| Crystal | Symmetry | Case | Functional | Remark | ⁹¹Zr dipolar hyperfine term T (A∥ = a_iso + 2T) [MHz] |
|---|---|---|---|---|---|
| HfZrO₄ (HZO) | No. 7 | Rh-for-Hf substitution, polar orthorhombic phase, Hf and Zr in alternate (001) planes, charge +1, spin 1, about C1 symmetry, nucleus: Zr with 7 O at 2.03 to 2.33 Å, 3.4 Å from the atom with the most spin | HSE06 | hardly checked against measurements for such a metal; the isotropic part lacks core polarization | -0.66 |
| m-zirconia | - | Cl-for-O substitution complexed with a N-for-O substitution, charge +1, spin 1/2, on the O site with 3 Zr at a mean 2.09 Å and the O site with 3 Zr at a mean 2.09 Å, about C1 symmetry, nucleus: Zr with 5 O at 2.04 to 2.24 Å, 1 N at 2.16 Å and 1 Cl at 2.63 Å, 2.16 Å from the atom with the most spin | PBEsol on HSE06 geometries | this charge is never the stable one; the isotropic part lacks core polarization | -0.66 |